When ferroelectric orthorhombic (Pca2_1) ZrO2 with 1.56% uncompensated oxygen vacancies (per O site) (monodomain (111) epilayer, biaxial strain ε_∥ = -2%, Zr32O63 cell, longest lattice axis as 1, direction of P from the fluorite parent as 3) is calculated with LDA (remark: not checked against measurements), the stress-form piezoelectric constant (e33) is -2.65 C/m2, the stress-form piezoelectric constant (e31) is -0.96 C/m2, the stress-form piezoelectric constant (e32) is -1.91 C/m2, the stress-form piezoelectric constant (e15) is -0.10 C/m2 and the stress-form piezoelectric constant (e24) is 0.78 C/m2.

We ran r²SCAN+rVV10 on vacancy-compensated Sm-doped Pca2₁ Hf0.5Zr0.5O2, Sm on 12.5% of cation sites and vacancies on 3.12% of O sites (zero stress, single Hf14Zr14Sm4O62 SQS, single domain, axis 1 ∥ long axis, axis 3 ∥ P (fluorite reference)) (remark: not checked against measurements; the polar phase is strongly distorted; functionals disagree widely) and found that its stress-form piezoelectric constant (e33) is 0.08 C/m2.